Calculated properties

Within DFT (r2SCAN), tetragonal Hf₂Pt₂Co₂ZnGa (P4̄m2) (external pressure of 4.5 GPa) (remark: doubtful) is found to have an average volume per atom of 15 A^3/atom.
Within DFT (r2SCAN), Pd5Al (Pmmn) is found to have a cell length a of 3.874 Å, a unit-cell parameter b of 8.234 Å, a length of lattice vector c of 5.504 Å, a density of 10.58 g/cm^3 and an average nearest-neighbor distance ⟨dNN⟩ of 2.705 Å.
Within MS2, tetragonal Fe₄Rh (I4/m) is found to have a magnetic moment of 2.2 μB/atom. As measured, Fe0.8Rh0.2 (alloy) has a saturation moment per atom of 2.42 μB.
Within DFT (r2SCAN), rhombohedral Ru₃Co₂Al₅ (R3̄m) (external pressure of 3 GPa) is found to have a N(E) within ~0.2 eV of EF of 0.545 states/eV per atom.
Within ωB97X, orthorhombic MgHg₃Se₄ (Pmm2) is found to have a theoretical VBM–CBM gap of 4.7 eV.
orthorhombic RuPd₄NiSi₃ (Amm2) was studied in MACE-MPA-0 (machine-learned potential), where its E_form equals -0.6 eV/atom.
Within DFT (r2SCAN), RuIn3 (P42/mnm) (-1.5% biaxial strain in the (110) plane) is found to have an energy relative to the unstrained structure of 5.962 meV per atom and an average of the two in-plane principal stresses (tension taken as positive) of -2.818 GPa.
trigonal In₃Ga₄BSb₈ (P3m1) (+2.4% [112̄0] uniaxial strain) was studied in DFT (PBEsol), where its energy relative to the unstrained structure equals 3.083 meV per atom and its uniaxial stress (tension positive) equals 1.504 GPa.